formula & symmetry & functional & remark & net magnetization [μ_B/atom] \\
\hline
Cs3YTe3 & C2/m & r2SCAN & - & 0.0 \\
LaMg11Cd & C2/m & r2SCAN & - & 0.0 \\
Rb2In2B2P4O16(OH)2 & P-1 & r2SCAN & - & 0.0 \\
HfNCl & R-3m & optB86b-vdW & - & 0.0 \\
AuGa26As27 & F-43m & r2SCAN & - & 0.0 \\
Bi17W3O34 & P1 & r2SCAN & the magnetic order is undecided & 0.0 \\
Eu7Er8YTe16 & R-3m & r²SCAN+rVV10 & 4f moments left out; the magnetic order is undecided & 0.2 \\
Be16Ge15SbAs32 & P-4 & r²SCANh & - & 0.0 \\
Mg3NiO4 & Pm-3m & r²SCAN+U+rVV10 & - & 0.0 \\
Ti2SiC MAX phase & - & r2SCAN & - & 0.0 \\
Ru3IrO8 & Immm & r2SCAN & - & 0.0 \\
Be15CrO16 & Cm & r2SCAN & the magnetic order is undecided & 0.1 \\
NbFe3Al2 & C2/m & r2SCAN & - & 0.0 \\
Ca3Ga2O6 & P21/c & r2SCAN & - & 0.0 \\
Pd2AgAl & I4/mmm & r2SCAN & - & 0.0 \\
Ca2AlO4 & I4/mmm & r²SCAN+rVV10 & - & 0.1 \\
ScNb2Al4 & I4/mmm & r2SCAN & - & 0.0 \\
ordered Ca4Ga0.25Al5.75O13 & I-4 & r2SCAN & - & 0.0 \\
CaAl5 & P6/mmm & r²SCAN+rVV10 & - & 0.0 \\
CuGaOS & P4/nmm & r2SCAN & - & 0.0 \\
ordered LiTe0.5S1.5 & P21/c & r2SCAN & - & 0.0 \\
Y16Hf15GeO56 & R-3m & r2SCAN & - & 0.0 \\
YPb2 & I4/mmm & r2SCAN & - & 0.2 \\
α-Ga4GeO8 & - & r2SCAN & - & 0.0 \\
Ca7Sn16TcO32 & Cm & r2SCAN & the magnetic order is undecided & 0.1 \\
HfSiS & P4/nmm & r2SCAN & - & 0.0 \\
MgSn2Sb2 & Cmc21 & r²SCAN+rVV10 & - & 0.0 \\
Ca2Al2Ge3 & C2/m & r2SCAN & - & 0.0 \\
Pd4CuIn & C2/m & r2SCAN & - & 0.0 \\
La2YNi & Pnma & r2SCAN & the magnetic order is undecided & 0.1 \\
LuIn2 & Cmmm & r²SCAN+rVV10 & - & 0.0 \\
HfCo4Al & F-43m & r2SCAN & - & 0.9 \\